Calculated properties

Within DFT-r2SCAN, the junction of two (111)-oriented face-centered cubic iridium crystals separated by 7 atomic planes of (110)-oriented body-centered cubic tantalum (bottom/middle/top, surface cell ratio 6:5:6, ε_max = 0.9%, in-plane rotation of close-packed rows between adjacent crystals 19° (lower interface), 19° (upper interface), twin-related leads) (remark: an idealized interface) is found to have a net charge per unit area of the bottom Ir from Bader analysis of -6.7 e/nm², a net areal charge of the Ta from Bader (QTAIM) partitioning of 13.4 e/nm² and a Bader charge transfer per unit area, top Ir (positive when this Ir donates electrons) of -6.7 e/nm².
Within DFT-r2SCAN, the junction of two (111)-oriented face-centered cubic iridium crystals separated by 7 atomic planes of (110)-oriented body-centered cubic tungsten (bottom/middle/top, surface cell ratio 15:14:15, ε_max = 1.8%, in-plane rotation of close-packed rows between adjacent crystals 11° (lower interface), 11° (upper interface), twin-related leads) (remark: an idealized interface) is found to have a net charge per unit area of the bottom Ir from Bader analysis of -5.2 e/nm², a net areal charge of the W from Bader (QTAIM) partitioning of 10.3 e/nm² and a Bader charge transfer per unit area, top Ir (positive when this Ir donates electrons) of -5.1 e/nm².
the fcc Ir(111) / 1 atomic plane of bcc Mo(110) / fcc Ir(111) junction (bottom/middle/top, surface cell ratio 15:14:15, ε_max = 1.4%, in-plane rotation of close-packed rows between adjacent crystals 11° (lower interface), 11° (upper interface), twin-related leads) was studied in DFT-r2SCAN (remark: an idealized interface; a layer is distorted or partly rebuilt), where its net charge per unit area of the bottom Ir from Bader analysis equals -5.5 e/nm², its net areal charge of the Mo from Bader (QTAIM) partitioning equals 11.0 e/nm² and its Bader charge transfer per unit area, top Ir (positive when this Ir donates electrons) equals -5.5 e/nm².